DFT results

According to PET-OMat-S (machine-learned potential), monoclinic NaAsS$_2$ (space group No. 15) has a B$_0$ of 22 GPa.

According to PET-OMAD-S (machine-learned potential), monoclinic Cd$_2$GeSiAs$_2$P$_2$ (space group No. 5) has a B$_0$ of 69 GPa.

According to PET-OMAD-S (machine-learned potential), monoclinic BaCa$_4$O$_5$ (space group No. 12) has a B$_0$ of 93 GPa.

According to SevenNet-l3i5 (machine-learned potential), rhombohedral Ti$_6$NbMoC$_4$ (space group No. 160) has a B$_0$ of 160 GPa.

According to SevenNet-l3i5 (machine-learned potential), trigonal RbCdInCl$_6$ (space group No. 149) has a B$_0$ of 14 GPa.

According to PBEsol, trigonal BaVAsO$_6$ (space group No. 149) has a B$_0$ of 107 GPa.

At the PET-MAD-S 1.6 (machine-learned potential) level, InSc3O6 (space group R-3) shows a B$_0$ of 147 GPa.

At the PBEsol level, cubic CaCd$_3$F$_8$ (space group No. 221) shows a B$_0$ of 104 GPa.